Computed values

## ordered Hf0.5Ti0.5In0.5Ga0.5 (P4mm, #99)
hybrid DFT (HSE06) results
volume per atom: 18.5 Å^3/atom

## Fe3Ir (P6_3/mmc, #194)
LAK results
N(E) within ~0.4 eV of E_F: 1.269 states/eV per atom

## Ir2Co3 (I4/mmm)
DFT (PBEsol) results
density: 15.72 g/cm³
average nearest-neighbor distance ⟨d_NN⟩: 2.510 Å
lattice constant a: 2.604 Å
lattice parameter c: 17.48 Å
avg. distance from Co to its 12 NNs: 2.550 Å

## Cu6InSn (P4/nmm), 2 + 2 superlattice
DFT (PBEsol) results
calculated bandgap energy: 0.00 eV

## ZrPdPtSiGe (C222, #21), 2/2 superlattice
PET-OMAD-S (machine-learned potential) results
enthalpy of formation: -0.76 eV atom⁻¹

## AlSbGa2Se4Te2 (R3m), 1 + 1 superlattice
r2SCAN+D3(BJ) results
enthalpy of formation: -0.46 eV atom⁻¹

## Fe2Pt3Co (P4/mmm, #123)
hybrid DFT (HSE06) results
remark: doubtful: it includes the strain energy of another functional's geometry
enthalpy of formation: -0.50 eV atom⁻¹

## SrCuGe2 (Cmcm, #63)
PET-MAD-S 1.6 (machine-learned potential) results
Debye temperature (elastic): 318.6 K

## TiNbC (P3m1, #156), 3/3 superlattice
r2SCAN+SOC results
remark: doubtful: it includes the strain energy of another functional's geometry
enthalpy of formation: -0.67 eV atom⁻¹

## Zr4TaWAu2 (Pmma), 2 + 2 superlattice
vdW-DF3-opt1 results
remark: doubtful: it includes the strain energy of another functional's geometry
enthalpy of formation: -0.28 eV atom⁻¹

## cubic boron arsenide
HSE06+BSE results
median optical excitation energy: 5.732 eV

## silicon disulfide (SiS2), free-standing 2D crystal, untwisted bilayer, S over a subsurface S site of the other layer
HSE06+D3 results
calculated smallest direct gap: 2.945 eV
interlayer binding energy E_b of the two sheets: 0.235 J m⁻²

## TaCoNiAl (F-43m, #216), 1/1 superlattice
DFT (PBEsol) results
enthalpy of formation: -0.45 eV atom⁻¹

## TiPtCuAu (I-4m2)
OFR2 results
calculated bandgap energy: 0.00 eV

## Heusler MnCo2Si (Fm-3m)
hybrid DFT (HSE06) results
magnetic moment per atom: 1.25 μB per atom
measured: saturation moment per atom = 1.27 μB

## Ta2WFe (P4/mmm)
DFT (PBEsol) results
density: 16.32 g/cm³
average nearest-neighbor distance ⟨d_NN⟩: 2.693 Å
lattice constant a: 3.144 Å
lattice parameter c: 6.193 Å
avg. distance from W to its 8 NNs: 2.742 Å